Calculated properties

orthorhombic CSn2Pb (space group Pmn2_1, #31)
functional: r2SCAN
remark: doubtful: the cell and its end members may not have kept one structure
excess enthalpy over a mechanical mixture of Pmmn CPb3 and Pmmn CSn3: -15.49 meV per atom